First-principles data

the entrance-channel complex of the gas-phase Nb(CH3)3Cl2 + HCOOH → Nb(HCOO)(CH3)3Cl + HCl protolysis (singlet state) was studied in r2SCAN-D4//ωB97X-D3(BJ) (remark: not checked against measurements), where its enthalpy relative to the separated reactants at 298 K equals -33.0 kJ/mol. dissociation of adsorbed Rh(cyclo[CCHCHCHCH])(CH2CHCHCH2) into Rh(CH2CHCHCH2)* and cyclo[CCHCHCHCH]* on Rh(100) was studied in harmonic transition-state theory on optB88-vdW//rev-vdW-DF2 (remark: the same calculation in rev-vdW-DF2 missed its lab check on barriers; an adsorbate's ring lies on the surface, and has nearly left its metal), where its 200 °C forward rate constant, log10(k/s⁻¹) equals 3.8, its 300 °C forward rate constant, log10(k/s⁻¹) equals 5.3 and its 400 °C forward rate constant, log10(k/s⁻¹) equals 6.4. Within PBE0-D3(BJ)//ωB97X-D3(BJ), the gas-phase protolysis SiH2Cl2 + CH3CH2OH → SiHCl2OCH2CH3 + H2 (remark: the same calculation in ωB97M-V missed its lab check on activation energies) is found to have a H(TS) − H(separated reactants) at 298 K on the singlet (S = 0) surface of 95.8 kJ/mol. Within ωB97M-V//r2SCAN+rVV10, MoCl5 adsorbed on chlorinated m-HfO2(-111) (2.3 nm⁻² terminal Cl, 6.9 nm⁻² bridging Cl) (non-dissociative adsorption, θ = 0.76 nm⁻²) (remark: not checked against measurements) is found to have an adsorption energy, negative when adsorption is favourable of -0.65 eV. A free-standing 1.76 nm thick (100) film of Nb3Al (Pm-3n) (13 atomic layers, both faces Al/Nb-terminated, 300 K, current along the less conductive in-plane <100> axis) was studied in PBEsol on rescaled r2SCAN geometries (remark: not checked against measurements; functionals differ widely on its moments), where its G_ball/W (ΔEF = -0.2 eV) equals 10.6 G₀/nm, its G_ball/W (ΔEF = -0.1 eV) equals 9.97 G₀/nm, its G_ball/W (ΔEF = +0.1 eV) equals 9.84 G₀/nm and its G_ball/W (ΔEF = +0.2 eV) equals 10.7 G₀/nm. The etch step (*Si)2(*SiCl)SiCl + Cl(g) → (*Si)2SiCl2 + *SiCl• (Cl• breaking the Si-Si dimer bond; biaxially strained by -2%) on Cl-terminated Si(100)-(2×1), one Cl per dimer atom (lateral cell area of 1.14 nm²) was studied in r2SCAN+rVV10 (remark: this method missed its lab check on barriers; a barrierless path may exist; semilocal DFT tends to lower or remove radicals' barriers; the saddle may be that of another motion), where its energy barrier for the back reaction equals 1.13 eV. Within DD-r2SCAN, the Fe_Si defect in 3C-silicon carbide (spin magnetic moments of 2 and 1 μB in charge states +2 and +1, respectively) (remark: the spin is unsure) is found to have a configuration-coordinate difference ΔQ between the q = +2 and q = +1 equilibrium geometries of 0.47 amu^½ Å and a peak atomic displacement for the +2/+1 charge-state pair of 0.03 Å. Ga-on-As substitution close to the Al2O3/In0.5Ga0.5As(001) interface, In0.5Ga0.5As cation-terminated (interface 1, upper (001) surface of In0.5Ga0.5As, cation-terminated, adjoining Al2O3: site 8.0 Å within In0.5Ga0.5As, bonded to 2 Ga + 2 In) was studied in HSE (remark: one site in one model), where its net spin polarization N↑ − N↓ in charge state +1 equals 1 μ_B, its d_min of the Ga atom (bond to Ga, q = +1) equals 2.415 Å, its partial charge of the gallium atom from intrinsic atomic orbitals, charge state +1 equals -0.08 e and its highest Hirshfeld atomic spin density, on Ga, q = +1 equals 0.22 μ_B. Within HSE, a vanadium atom occupying a silicon lattice site in sinoite (disilicon dinitride oxide) (charge -2, spin 3/2, about C1 symmetry, nucleus: Si with 1 O at 1.65 Å and 3 N at 1.65 to 1.76 Å, 2.99 Å from the atom with the most spin) (remark: the isotropic part lacks core polarization) is found to have a ²⁹Si isotropic hf coupling (Axx + Ayy + Azz)/3 of -8.25 MHz and an anisotropic ²⁹Si hyperfine constant b (A∥ = a + 2b) of -0.34 MHz. wurtzite AlN with Sr on 12.5% of the cation sites and Ge on 12.5% of the cation sites (stress-free, one quasi-random Al36Sr6Ge6N48 cell, uniform polarization reversal through the layered hexagonal structure) was studied in DFT-LDA (remark: the same calculation in r2SCAN+rVV10 missed its lab check; real films switch at far lower fields), where its intrinsic switching field from the maximum slope of the energy path, forward equals 37.1 MV/cm and its intrinsic coercive field for backward switching, from the steepest slope of the energy path equals 34.9 MV/cm. A Ga atom (neighbours O at 1.83, 1.84, 1.84 and 1.92 Å; nearest metal Ga at 2.81 Å; 3.63 Å from the defect) at interstitial H (charge +1; as a hydroxyl; nearest metals Ga at 2.3 Å, Ga at 2.4 Å, Ga at 2.7 Å, Ga at 2.9 Å and Ga at 3.0 Å) in amorphous GaZnO_x (Ga/Zn = 5/1) was studied in LAK ΔSCF on r2SCAN geometries (remark: not checked against measurements; a learned potential made the glass; without the cell's charged background, about 0.2 eV higher per unit of positive charge), where its Ga 2p XPS binding energy shift vs. the mean over Ga atoms in the defect-free film equals -0.25 eV. the transition state for the oxidative addition reaction IrH(PF3)3 + CH3OH → IrH2(CH3O)(PF3)3 in the gas phase (reaction path with spin multiplicity 1) was studied in ωB97X-D3(BJ), where its interatomic distance R(O-H) of the cleaving bond equals 1.39 Å, its Mayer bond order of the breaking O–H bond equals 0.33, its length of the forming Ir–O bond equals 2.15 Å, its Mayer bond order (MBO) of the Ir–O bond being formed equals 0.45, its length of the forming Ir–H bond equals 1.67 Å and its Mayer bond order (MBO) of the Ir–H bond being formed equals 0.54. The reaction Si-N + HBr → Si-Br + H-N of one molecule with one Si-N bond in silicon-rich hydrogenated amorphous silicon nitride (SiN:H) with 13% H (modelled as Si52N56H16) (at one 1.74 Å bond picked for a low transition state and for a low product, with the attacked Si bonded to 2 N and 2 Si, and the leaving N to 1 H and 2 Si at angles of 113° and 138° to the bond) was studied in PBE0-D3(BJ) on r2SCAN+rVV10 geometries (remark: the glass is a bond-switching model; the attacked bond doesn't fully break), where its calculated HOMO–LUMO gap of the transition-state cell at Γ equals 4.11 eV and its calculated band gap Eg of the simulation cell (Γ point, product) equals 3.81 eV. Within binary-encounter-Bethe (BEB) theory on G0W0 levels//ωB97X-D3(BJ), gaseous CH3OO (name: methylperoxyl radical) (remark: not checked against measurements) is found to have a total electron-impact ionization cross section at 100 eV of 6.06 Å², a total electron-impact ionization cross section at 200 eV of 5.17 Å², a total electron-impact ionization cross section at 500 eV of 3.21 Å² and a total electron-impact ionization cross section at 1000 eV of 1.99 Å². Within r2SCAN with half a core hole, the O atom (of those within 4 Å) whose 1s level changes most at an O vacancy (charge 0) in InGaZnO4 in a low-density amorphous state at 5.24 g/cm³ (remark: such values missed their lab check; a learned potential made the glass; some sites aren't minima in HSE06; some sites include a lasting rearrangement of the glass) is found to have a mean O K-edge absorption centroid energy of the 4 O atoms bonded to 1 Ga and 2 Zn (window 528–548 eV, broadening 1 eV, energy scale calibrated to the measured peak of ZnO) of 539.01 eV, a mean O K-edge absorption centroid energy of the 3 O atoms bonded to 1 Ga and 3 Zn (window 528–548 eV, broadening 1 eV, energy scale calibrated to the measured peak of ZnO) of 539.07 eV, a mean O K-edge absorption centroid energy of the 5 O atoms bonded to 1 In and 2 Ga (window 528–548 eV, broadening 1 eV, energy scale calibrated to the measured peak of ZnO) of 538.92 eV, a mean O K-edge centroid energy for O bonded to 1 In, 1 Ga and 1 Zn (8 sites, 528–548 eV window, 1 eV broadening, calibrated against the experimental ZnO peak) of 538.81 eV, a ΔE_onset at the O K absorption edge (same atom, with defect minus without), mean over 33 sites of -0.32 eV and an O K-edge absorption onset shift relative to the same atom without the defect, minimum over 33 sites of -0.86 eV. the F-43m phase of AlAs with S-for-As substitution at 6.25% of the As positions (doping level 1.4×10²¹ cm⁻³) (periodic neutral impurities, r2SCAN lattice of the undoped host, spin-orbit coupling neglected) was studied in TASK on r2SCAN geometries (remark: the same calculation in HSE06 missed its lab check), where its calculated band gap change of the undoped host at the same electron concentration in a jellium background equals -0.101 eV, its optical mass of the pristine host at the same free-electron density with compensating jellium equals 0.408 m0 and its unscreened plasma frequency of the undoped host with the same number of electrons in a jellium background equals 2.15 eV. An O atom (bonded to 1 In and 3 Zn; 2.77 Å from the defect) at interstitial H (charge -1; as a hydroxyl; nearest metals Zn at 2.3 Å, Zn at 2.4 Å, Zn at 2.4 Å, In at 2.7 Å and Zn at 2.8 Å) in amorphous In-Zn oxide (In:Zn = 1:3) was studied in HSE06 on r2SCAN geometries (remark: such values missed their lab check; a learned potential made the glass; it may ionize in a larger cell; metals trap two of the electrons, and in HSE06 such forms are almost never as stable as charge +1; includes a lasting rearrangement of the glass), where its electric quadrupole coupling constant C_Q of the O-17 nucleus equals 3.12 MHz. the reaction Ti(CH3CH(CH3)O)4(g) + 2 SiH4(g) → TiSi2(s) + 3 CH3C(CH3)O(g) + C2H2(g) + CO(g) + 8 H2(g) was studied in rev-vdW-DF2 (remark: this method missed its lab check, putting depositions too far uphill), where its reaction energy (electronic) equals 9.54 eV, its free energy of reaction, ΔGr, at 200 °C and a partial pressure of 1 bar for each gas equals 1.65 eV, its free energy of reaction, ΔGr, at 300 °C and a partial pressure of 1 bar for each gas equals 0.28 eV and its free energy of reaction, ΔGr, at 400 °C and a partial pressure of 1 bar for each gas equals -1.10 eV. Within rev-vdW-DF2, atomic I adsorbed on Ru(0001) precovered with 1.9 (Cp) per nm² (1.59 nm² cell) (remark: this method missed its lab check on clean surfaces; the clean surface's cell may differ in width) is found to have an adsorption energy relative to that on the clean surface (positive = destabilized) of 0.16 eV. Within PBE0-D3(BJ)//ωB97X-D3(BJ), the gas-phase ligand exchange ZrH3Cl + BH3 → ZrH4 + BH2Cl (remark: not checked against measurements) is found to have a ΔrH(298 K) of 122.0 kJ/mol. Within BEEF-vdW on rev-vdW-DF2 geometries, an ordered monolayer of the sulfonic acid C12H26O3S (R-SO3H → RSO3* + ½ H2, R = dodecyl) on bare Al(111) (remark: not checked against measurements; a thicker slab binds a little more weakly; a small difference, which magnifies errors) is found to have a ΔE per added molecule (3.63 → 4.15 molecules/nm², ΔE < 0 favorable) of -1.6 eV and a ΔE per added molecule (4.15 → 4.84 molecules/nm², ΔE < 0 favorable) of -0.7 eV. A nearest-neighbor V_Mg–Sc_Mg pair in MgO (magnesium oxide) (charge 0, spin 1/2, about Cs symmetry, nucleus: O with 5 Mg at 2.14 to 2.22 Å, with the most spin) was studied in r2SCAN on HSE06 geometries (remark: HSE06, which gave the structure, may spread the hole too far; in a test radical the isotropic part was over 25% off the all-electron value), where its ¹⁷O isotropic hyperfine coupling constant equals -75.6 MHz and its anisotropic part b of the ¹⁷O hyperfine interaction (A∥ = a_iso + 2b) equals -89.7 MHz. Within optB88-vdW//rev-vdW-DF2, SiH3SiHSiH3 adsorbed on Cl-precovered (9.1 nm⁻²) Si-terminated NbSi2(10-12) (simulation cell of 1.53 nm² in the surface plane) (remark: the same calculation in rev-vdW-DF2 missed its lab check on clean surfaces; the surface itself rearranges; the layer rearranges into a higher form than its reference, and a lower one may exist; the layer has a lower arrangement that the search missed; the search may have missed a lower arrangement of the layer; may include a further rebuilding of the surface) is found to have a formation energy referenced to gas-phase SiH4 and H2 of -0.06 eV. The Sn_Zr defect in ZrC (zirconium carbide) (Fm-3m) (rich limits from the elemental reference phases or the onset of spontaneous vacancy formation, neglecting secondary compound phases) was studied in optB86b-vdW on r2SCAN geometries (remark: not checked against measurements), where its Sn impurity formation energy in the Zr-rich limit, referenced to bulk Sn equals 5.09 eV and its Sn impurity formation energy in the C-rich limit, referenced to bulk Sn equals 3.90 eV. Within HSE, a nearest-neighbor Si_Al–La_Al pair in α-alumina (charge 0, spin 1/2, about C1 symmetry, nucleus: O with 3 Al at 1.81 to 2.01 Å, 2.35 Å from the atom with the most spin) (remark: this charge is never the stable one) is found to have a ¹⁷O isotropic hyperfine coupling constant of -103 MHz, an anisotropic part b of the ¹⁷O hyperfine interaction (A∥ = a_iso + 2b) of -12.6 MHz, a ¹⁷O quadrupole coupling constant of 2.12 MHz, an EFG asymmetry parameter η of 0.63, a Voronoi spin population of the atom of 0.094 electrons and an atomic s spin population ρs (PAW sphere) of 0.011 electrons. Within LAK on r2SCAN geometries, an O atom (bonded to 2 In and 1 Zn; 3.45 Å from the defect) at an O vacancy with one H 4.0 Å away (charge -1; as H on metal; the missing O was bonded to 2 In and 2 Zn; the metals nearest to the vacant site are In at 1.3 Å, In at 1.7 Å, In at 2.8 Å, Zn at 3.8 Å and Ga at 3.8 Å) in a-InGaZnO (In:Ga:Zn = 3:1:2) (remark: such values missed their lab check; a learned potential made the glass; metals trap two of the electrons, and in HSE06 such forms are almost never as stable as charge +1) is found to have an electric quadrupole coupling constant C_Q of the O-17 nucleus of 2.49 MHz. Within r2SCAN ΔSCF, a nearest-neighbor F_O–Al_Ge pair in rutile germanium dioxide (charge 0, atom: F with 1 Al at 1.94 Å, 2 Ge at 2.01 to 2.08 Å and 1 O at 2.40 Å, part of the defect) (remark: such values missed their lab check, which had only other elements) is found to have a F 1s BE shift referenced to the fluorine-on-oxygen defect with charge +1 of -0.37 eV, an initial-state contribution to the F 1s core-level shift relative to substitutional F on the O site in charge state +1 of -0.61 eV and a final-state contribution to the F 1s core-level shift relative to F on the O site in charge state +1 of 0.24 eV. The Ca_Ti defect in Ti2AlC (P6_3/mmc) was studied in r²SCAN, where its Bader charge on Ca equals 1.26 e, its local magnetic moment on Ca equals 0 μ_B, its relaxation volume ΔV_rel equals 13.3 Å³, its minimum Ca-C distance equals 2.46 Å, its minimum Ca-Al distance equals 2.97 Å and its minimum Ca-Ti distance equals 3.13 Å. An O atom (bonded to 2 In and 2 Zn; 3.00 Å from the defect) (the higher in coupling of 2 such) at an O vacancy holding one H (charge +1; as H on metal; the missing O was bonded to 2 In and 2 Zn; nearest metals In at 1.9 Å, Zn at 2.0 Å, Zn at 2.2 Å, In at 3.0 Å and Ga at 3.0 Å) in a-InGaZnO (In:Ga:Zn = 1:1:4) was studied in HSE06 on r2SCAN geometries (remark: such values missed their lab check; a learned potential made the glass), where its electric quadrupole coupling constant C_Q of the O-17 nucleus equals 3.53 MHz. Within PBE0-D3(BJ)/SMD//B3LYP-D4 with no outer waters, the aqueous conversion of [Bi(C2H8N2)2(H2O)4]³⁺ (distorted dodecahedral, singlet, ligand bound by 4 amine N) to [Bi(C2H8N2)2(H2O)3]³⁺ (pentagonal bipyramidal, singlet, ligand bound by 4 amine N) (balanced by liquid water; ligand, in any protonation state: ethylenediamine) (remark: not checked against measurements) is found to have a ΔG⦵ at 25 °C of -10.0 kJ/mol. The Au_Ti defect in antiferrodistortive strontium titanate (charge +1, atom: Au with 6 O at 1.98 Å, part of the defect) was studied in HSE06 ΔSCF on r2SCAN geometries (remark: such values missed their lab check, which had only other elements; the frozen core may make Au's shifts too large), where its Au 4f BE shift referenced to the gold-on-titanium defect with charge -3 equals 4.96 eV. Within GGA-PBEsol, the band of the O-H stretch of weakly hydrogen-bonded OH bonded to Si (the higher in wavenumber of 2 such; 3 modes per cell) at the reacting site before the step O-H* + MoOCl4 → O-MoOCl3* + HCl on α-cristobalite SiO2(101) with a single-silanol density of 4.9 nm⁻² (lateral cell size 1.6 nm²) (remark: not checked against measurements) is found to have an absolute IR intensity A per cell (E-field perpendicular to the surface) of 3.2 km/mol.